{"formula": "scission of the Si-N bond of Si(OH)3-NH2 (a Si3N4 model cluster) by HF2⁻ in aqueous solution", "case": "associative path, 1 extra explicit water, 1 M etchant", "xc": "ωB97M-V/C-PCM//B3LYP-D4", "remark": "this method missed its lab check; with so few waters the barrier may be far off; ωB97M-V's Si-N barriers are far below those from measured etch rates", "largest free energy barrier at 25 °C measured from the reactants or any preceding minimum [kJ/mol]": 52.9, "base-10 logarithm of the per-bond Eyring rate in s⁻¹ at 25 °C and an etchant concentration of 1 mol L⁻¹": 3.5}
{"formula": "aqueous oxidation of the Si-As bond of SiH2(OH)-AsH2 (a cluster model of arsenic-doped silicon) by peracetic acid", "case": "3 additional explicit waters, etchant concentration 1 mol L⁻¹, via a stepwise oxidation mechanism, not the lowest route located", "xc": "r2SCAN-D4/SMD//B3LYP-D4", "remark": "this method missed its lab check", "largest free energy barrier at 25 °C measured from the reactants or any preceding minimum [kJ/mol]": 59.0}
{"formula": "HF-mediated Nb–O bond scission in the Nb2O5 model cluster NbO(OH)2-ONbO(OH)2 in water", "case": "with 3 extra explicit water molecules and 1 M etchant, route where the new group first attaches to the metal", "xc": "PBE0-D3(BJ)/SMD//B3LYP-D4", "remark": "this method missed its lab check; the metal has fewer neighbors than in many solids, so may react far more easily than its film; the metal may hold too few waters; ωB97M-V's barriers on metals are below measured ones; forms with a further bridge, which can be much lower, were left out", "largest free energy barrier at 25 °C measured from the reactants or any preceding minimum [kJ/mol]": 28.6, "base-10 logarithm of the per-bond Eyring rate in s⁻¹ at 25 °C and an etchant concentration of 1 mol L⁻¹": 7.8}
{"formula": "the aqueous cleavage of the W-N bond of WO2(OH)-NHWO2OH (a cluster model of the oxidised surface of a nitride of W) by HF with H3O⁺", "case": "3 further explicit waters, etchant at 1 mol/L, its parts already together, an alternative to the lowest path found, a path on which the metal first binds the new group", "xc": "PBE0-D3(BJ)/SMD//B3LYP-D4", "remark": "this method missed its lab check; the metal has fewer neighbors than in many solids, so may react far more easily than its film; the metal may hold too few waters; ωB97M-V's barriers on metals are below measured ones; forms with a further bridge, which can be much lower, were left out", "largest free energy barrier at 25 °C measured from the reactants or any preceding minimum [kJ/mol]": 27.2}
{"formula": "breaking of the silicon-oxygen (Si-O) bond of Si(CH2CH2CF3)(OH)2-OSiH3, a cluster model of a low-k film or a silane monolayer, by HF in water", "case": "with 3 extra explicit water molecules and 1 M etchant, via an associative route other than the lowest route identified", "xc": "PBE0-D3(BJ)/SMD//B3LYP-D4", "remark": "this method missed its lab check", "largest free energy barrier at 25 °C measured from the reactants or any preceding minimum [kJ/mol]": 70.5}
{"formula": "neutral Si–O bond hydrolysis in Si(OSiH3)(OH)2–OH (SiO2 cluster model) in water", "case": "alt. to lowest path found, associative mechanism, pure H₂O, 3 additional explicit H₂O", "xc": "PBE0-D3(BJ)/SMD//B3LYP-D4", "remark": "this method missed its lab check", "largest free energy barrier at 25 °C measured from the reactants or any preceding minimum [kJ/mol]": 79.2}
{"formula": "the aqueous oxidation of the Si-Si bond of SiH(SiH3)(OH)-SiH3 (a cluster model of silicon) by H2O2 with HCl", "case": "3 further explicit waters, etchant at 1 mol/L, its parts already together, multistep oxidation", "xc": "LC-ωPBE-D3(BJ)/SMD//B3LYP-D4", "remark": "this method missed its lab check", "largest free energy barrier at 25 °C measured from the reactants or any preceding minimum [kJ/mol]": 116.6, "log₁₀(k_TST/s⁻¹) per bond (25 °C, [preassociated etchant] = 1 M)": -7.6}
{"formula": "oxidation of the Si-Si bond in the silicon cluster model Si(SiH3)3-SiH3 by H2SO5 in aqueous solution", "case": "3 extra explicit H2O, preassociated etchant at 1 mol/L, concerted oxidation", "xc": "PBE0-D3(BJ)/SMD//B3LYP-D4", "remark": "this method missed its lab check; another saddle is lower in this method", "largest free energy barrier at 25 °C measured from the reactants or any preceding minimum [kJ/mol]": 119.2, "log₁₀(k_TST/s⁻¹) per bond (25 °C, [preassociated etchant] = 1 M)": -8.1}
{"formula": "the aqueous cleavage of the Ge-Ge bond of GeH(GeH3)2-GeH3 (a cluster model of germanium) by OH⁻ with N(CH3)4⁺", "case": "3 further explicit waters, etchant at 1 mol/L, its parts already together, direct path with no adduct", "xc": "LC-ωPBE-D3(BJ)/SMD//B3LYP-D4", "remark": "this method missed its lab check; ωB97M-V's barriers for Ge and SiGe are far above those from measured etch rates", "largest free energy barrier at 25 °C measured from the reactants or any preceding minimum [kJ/mol]": 110.3, "log₁₀(k_TST/s⁻¹) per bond (25 °C, [preassociated etchant] = 1 M)": -6.5}
{"formula": "the aqueous oxidation of the Si-Ge bond of SiH2-Ge on an edge of a ten-atom cage cut from silicon and capped with H, as on a (100) face, with Si elsewhere (a cluster model of SiGe) by H2O2", "case": "3 further explicit waters, etchant at 1 mol/L, multistep oxidation", "xc": "PBE0-D3(BJ)/SMD//B3LYP-D4", "remark": "this method missed its lab check; ωB97M-V's barriers for Ge and SiGe are far above those from measured etch rates", "largest free energy barrier at 25 °C measured from the reactants or any preceding minimum [kJ/mol]": 103.0, "base-10 logarithm of the per-bond Eyring rate in s⁻¹ at 25 °C and an etchant concentration of 1 mol L⁻¹": -5.3}
{"formula": "H3PO4-assisted hydrolysis of the Si–Ge bond in the SiGe cluster model Si(GeH3)2(OH)-GeH3 in aqueous solution", "case": "explicit solvation by 3 extra waters, 1 molar etchant, direct channel, not via an adduct", "xc": "PBE0-D3(BJ)/SMD//B3LYP-D4", "remark": "this method missed its lab check; ωB97M-V's barriers for Ge and SiGe are far above those from measured etch rates", "largest free energy barrier at 25 °C measured from the reactants or any preceding minimum [kJ/mol]": 96.4, "base-10 logarithm of the per-bond Eyring rate in s⁻¹ at 25 °C and an etchant concentration of 1 mol L⁻¹": -4.1}
{"formula": "HF2⁻ attack on a Zr(OH)3-OZr(OH)3 cluster representing ZrO2 with Zr–O bond rupture in aqueous medium", "case": "with 2 extra explicit water molecules and 1 M etchant, route where the new group first attaches to the metal", "xc": "LC-ωPBE-D3(BJ)/SMD//B3LYP-D4", "remark": "this method missed its lab check; the metal has fewer neighbors than in many solids, so may react far more easily than its film; the metal may hold too few waters; ωB97M-V's barriers on metals are below measured ones; forms with a further bridge, which can be much lower, were left out", "largest free energy barrier at 25 °C measured from the reactants or any preceding minimum [kJ/mol]": 60.4, "base-10 logarithm of the per-bond Eyring rate in s⁻¹ at 25 °C and an etchant concentration of 1 mol L⁻¹": 2.2}
{"formula": "the aqueous oxidation of the Si-H bond of SiH2(GeH3)-H (a cluster model of SiGe) by H2O2 with NH3", "case": "3 further explicit waters, etchant at 1 mol/L, its parts already together, multistep oxidation", "xc": "r2SCAN-D4/SMD//B3LYP-D4", "remark": "this method missed its lab check", "largest free energy barrier at 25 °C measured from the reactants or any preceding minimum [kJ/mol]": 65.6, "log₁₀(k_TST/s⁻¹) per bond (25 °C, [preassociated etchant] = 1 M)": 1.3}
{"formula": "SiH(SiH3)F-H + CH3COOOH reaction (Si-H oxidation in water, cluster model of Si)", "case": "multistep oxidation in 1 M etchant with 3 extra explicit solvent waters", "xc": "PBE0-D3(BJ)/SMD//B3LYP-D4", "remark": "this method missed its lab check", "largest free energy barrier at 25 °C measured from the reactants or any preceding minimum [kJ/mol]": 69.5, "base-10 logarithm of the per-bond Eyring rate in s⁻¹ at 25 °C and an etchant concentration of 1 mol L⁻¹": 0.6}
{"formula": "the aqueous cleavage of the Ge-O bond of Ge(OH)-OGeOH (a cluster model of GeO) by HF with H3O⁺", "case": "3 further explicit waters, etchant at 1 mol/L, its parts already together, an alternative to the lowest path found, associative path", "xc": "ωB97M-V/SMD//B3LYP-D4", "remark": "this method missed its lab check; rough, as a constrained structure stands in for a saddle", "largest free energy barrier at 25 °C measured from the reactants or any preceding minimum [kJ/mol]": 26.1}
{"formula": "aqueous cleavage of the Si-Si bond of SiF3-SiH2PH2 (a cluster model of phosphorus-doped silicon) by F⁻", "case": "explicit solvation by 3 further H2O, 1 mol dm⁻³ etchant, by an associative mechanism", "xc": "ωB97M-V/C-PCM//B3LYP-D4", "remark": "this method missed its lab check", "largest free energy barrier at 25 °C measured from the reactants or any preceding minimum [kJ/mol]": 67.3, "base-10 logarithm of the per-bond Eyring rate in s⁻¹ at 25 °C and an etchant concentration of 1 mol L⁻¹": 1.0}